Zn2TeSe (space group Cm); r2SCAN+rVV10; rms displacement at 298 K (Zn, a): 0.117 Å; rms displacement at 298 K (Zn, b): 0.120 Å; rms displacement at 298 K (Zn, c): 0.119 Å; rms displacement at 298 K (Te, a): 0.102 Å; rms displacement at 298 K (Te, b): 0.105 Å; rms displacement at 298 K (Te, c): 0.102 Å